Calculated properties

Crystal & Symmetry & Case & Method & Result \\
\hline
tetragonal PrSbTe (100) surface & P4/nmm & thickness t = 4.3 Å & MACE-MPA-0 (machine-learned potential) & surface formation energy 0.44 J m⁻² \\
rhombohedral V$_{6}$BiSb$_{3}$ & R3m & - & DFT-LDA & heat of formation -0.06 eV/atom \\